r2SCAN ΔSCF on r2SCAN+rVV10 geometries predicts that a C atom (in C9H24HfN3; bonded to 3 H and N; C-N 1.48 Å; one of 2 alike) of the adsorbed product of the step Hf(NEtMe)4 → Hf(NEtMe)3* + NEtMe* on bare monoclinic HfO2(-111) (coverage 0.76 per nm²) (remark: not checked against measurements; the product may have lower forms) has a core-level C 1s binding-energy shift (relative to C bonded to 3 H and N in gaseous Hf(NEtMe)4) of 0.00 eV, an initial-state part of the C 1s shift (relative to C bonded to 3 H and N in gaseous Hf(NEtMe)4) of 1.08 eV and a final-state (screening) part of the C 1s shift (relative to C bonded to 3 H and N in gaseous Hf(NEtMe)4) of -1.08 eV. r2SCAN ΔSCF on r2SCAN+rVV10 geometries gives a C atom (in C10H31N5Ta; bonded to 3 H and N; one of 10 alike) of reacted Ta(NMe2)5 (turned into C10H31N5Ta (with H from the slab, on O)) on amorphous Al2O3 with 7.2 OH groups/nm² (coverage = 0.45/nm2) (remark: not checked against measurements; one small patch, and a learned potential made the glass; the surface is metastable, as it has a lower form; other products may be lower) a core-level C 1s binding-energy shift (relative to C bonded to 3 H and N in gaseous Ta(NMe2)5) of 0.05 eV, an initial-state part of the C 1s shift (relative to C bonded to 3 H and N in gaseous Ta(NMe2)5) of 0.66 eV and a final-state (screening) part of the C 1s shift (relative to C bonded to 3 H and N in gaseous Ta(NMe2)5) of -0.61 eV. r2SCAN ΔSCF on r2SCAN+rVV10 geometries predicts that a C atom (in C8H22HfN3; bonded to 3 H and C; one of 4 alike) of the adsorbed product of the step O-Hf(NEt2)3* + NH3 → O-Hf(NH2)(NEt2)2* + HNEt2 (earlier: Hf(NEt2)4 binds at O-H and loses NEt2 as HNEt2) on α-cristobalite SiO2(101) with 4.9 single silanols per nm² (coverage 0.61 per nm²) (remark: not checked against measurements; the product may have lower forms) has a core-level C 1s binding-energy shift (relative to C bonded to 3 H and C in gaseous Hf(NEt2)4) of -0.04 eV, an initial-state part of the C 1s shift (relative to C bonded to 3 H and C in gaseous Hf(NEt2)4) of 0.48 eV and a final-state (screening) part of the C 1s shift (relative to C bonded to 3 H and C in gaseous Hf(NEt2)4) of -0.52 eV. r2SCAN ΔSCF on r2SCAN+rVV10 geometries predicts that a C atom (in C2H6In; bonded to 3 H and In; one of 2 alike) of reacted InMe3 (split into C2H6ClIn (with Cl from the slab, with no bond to the surface) and CH3 (on Si)) on silicon (100) surface in the 2×1 reconstruction with one chlorine atom bonded to each dimer atom (coverage = 0.85/nm2) (remark: not checked against measurements; other products may be lower) has a core-level C 1s binding-energy shift (relative to C bonded to 3 H and In in gaseous InMe3) of -0.23 eV, an initial-state part of the C 1s shift (relative to C bonded to 3 H and In in gaseous InMe3) of 0.87 eV and a final-state (screening) part of the C 1s shift (relative to C bonded to 3 H and In in gaseous InMe3) of -1.10 eV.